First-principles data

In2BP3 [I-4m2], -3% uniaxial strain along [001] by r2SCAN => unit cell dimension a 3.813 angstrom, length of lattice vector c 16.70 angstrom, density 4.560 g/cc, mean NN distance 2.312 angstrom, minimum distance from P to its nearest neighbors 2.153 angstrom, longest P–X distance (X = first-shell neighbor) 2.471 angstrom
LiICl2 [P6_3/mmc, no. 194] by r2SCAN => unit cell dimension a 4.064 angstrom, length of lattice vector c 15.31 angstrom, density 3.105 g/cc, mean NN distance 2.597 angstrom
Sc3GaAlN5 [R3m], +1.5% uniaxial strain along [0001] by r2SCAN (remark: without LO-TO splitting) => highest optical phonon frequency at Γ 766 cm^-1
Y5Te [P4/mmm, no. 123] by PBEsol => formation energy -0.39 eV/atom